{"compound": "As3BaSn3", "space_group": "R-3, rhombohedral", "method": "r2SCAN+rVV10", "unscreened intraband plasma energy [eV]": 1.84, "unscreened plasma energy (minimum over polarisation directions) [eV]": 0.68, "position of the lowest plasmon resonance [eV]": 12.60, "solar absorptance at zero transmittance [%]": 63, "luminous transmittance of a 10 nm thick film [%]": 41, "width of the photon-energy range with hyperbolic dispersion [eV]": 0.16}
{"compound": "GeSb4Se3Y8", "space_group": "R-3m, rhombohedral", "method": "r2SCAN+rVV10", "L* (CIELAB colour)": 65, "CIELAB a*": 1, "color parameter b*": -1, "metric chroma C*ab": 1}
{"compound": "Ba4Te2SeS", "space_group": "P2/m", "method": "r2SCAN+rVV10", "electron DOS effective mass [m_e]": 0.92, "NC (300 K) [per cm³]": 2.2e+19, "energy distance from the lowest conduction band to the next [eV]": 0.01, "effective mass of a hole (m*h) [m_e]": 0.82, "density of states effective mass of holes [m_e]": 1.2, "valence band effective density of states Nv at 300 K [per cm³]": 3.4e+19}
{"compound": "CoPd7", "space_group": "Fm-3m", "method": "r2SCAN + SOC", "Co orbital moment for magnetization along the a axis [Bohr magnetons]": 0.085}
{"compound": "Ag2FO3P", "space_group": "C2/c, monoclinic", "method": "r²SCAN", "electron band mass [m_e]": 0.49}
{"compound": "Hf9InSn2", "space_group": "P4/mmm, tetragonal", "method": "r²SCAN", "L* (CIELAB colour)": 77, "CIELAB a*": 6, "color parameter b*": 2, "metric chroma C*ab": 6}
{"compound": "BiK3O6Zn2", "space_group": "C2/m, monoclinic", "method": "r²SCAN", "E above hull [meV per atom]": 32, "cohesive energy (E_coh) [eV per atom]": 3.54, "density [g/cm³]": 5.60, "formation energy per atom including spin-orbit coupling [eV per atom]": -1.432}
{"compound": "GeIn2Sr8", "space_group": "C2/m, monoclinic", "method": "r²SCAN", "d ln M/d ln V": 0.76, "incompressibility K [GPa]": 19.9}
{"compound": "IrMg6Pt5", "space_group": "Cmmm, orthorhombic", "method": "r²SCAN", "unscreened intraband plasma energy [eV]": 6.31, "unscreened plasma energy (minimum over polarisation directions) [eV]": 6.23, "position of the lowest plasmon resonance [eV]": 15.40, "plasmonic quality factor −ε1/ε2 at 633 nm": 0.68, "solar absorptance at zero transmittance [%]": 31, "luminous transmittance of a 10 nm thick film [%]": 28}
{"compound": "CuInSSe2Ti", "space_group": "Cmcm, orthorhombic", "method": "r²SCAN", "average atomic basin volume of copper from Bader analysis [Å³]": 12.2, "average atomic basin volume of indium from Bader analysis [Å³]": 24.0, "average atomic basin volume of titanium from Bader analysis [Å³]": 9.8, "average atomic basin volume of selenium from Bader analysis [Å³]": 27.7, "average atomic basin volume of sulfur from Bader analysis [Å³]": 21.8}
{"compound": "RbKTe", "space_group": "Pnma", "method": "r2SCAN+rVV10", "number of electrons in occupied 5p states per Te atom": 5.4, "VBM-referenced center of mass of the occupied Te 5p partial DOS [eV]": -0.41}
{"compound": "MnSb2O6", "space_group": "P42/mnm", "method": "r2SCAN+U", "average atomic basin volume of manganese from Bader analysis [Å³]": 9.4, "average atomic basin volume of antimony from Bader analysis [Å³]": 9.1, "average atomic basin volume of oxygen from Bader analysis [Å³]": 13.0}
{"compound": "La3ScSe8Sr3", "space_group": "R-3m, rhombohedral", "method": "r2SCAN+rVV10", "number of electrons in occupied 5d states per La atom": 2.0, "number of electrons in occupied 4f states per La atom": 0.2, "La 4f-band center vs. EF (occupied states) [eV]": -3.27, "number of electrons in occupied 3d states per Sc atom": 1.6, "number of electrons in occupied 4p states per Se atom": 4.9, "Se 4p-band center vs. EF (occupied states) [eV]": -3.98}
{"compound": "AmO6Ra2Re", "space_group": "Fm-3m, cubic", "method": "r²SCAN", "volume [A^3/atom]": 15.8}
{"compound": "C8H5F3N2", "space_group": "P3_2, trigonal", "method": "r2SCAN+rVV10", "energy offset between the first and second valence bands [eV]": 0.00}
{"compound": "(C10H6)(C8H4N2)", "space_group": "P-1, triclinic", "method": "r2SCAN+rVV10 shifted to the HSE06 gap", "long-wavelength refractive index": 1.90, "high-frequency dielectric constant": 3.60, "RI at 589 nm": 1.99, "long-wavelength birefringence": 0.811, "birefringence at a wavelength of 589 nm": 0.949, "Abbe value": 12}